First-principles data

- tantalum diboride (TaB$_{2}$) in P6/mmm, hexagonal, O trapped at a vacancy of B: DFT (r2SCAN) (remark: not checked against measurements; the real crystal is probably full of vacancies, unlike this ideal one) log10 of the vacancies per host atom needed to trap half of the O (100 °C) -8.2, log10 of the vacancies per host atom needed to trap half of the O (400 °C) -4.9, log10 of the vacancies per host atom needed to trap half of the O (800 °C) -3.4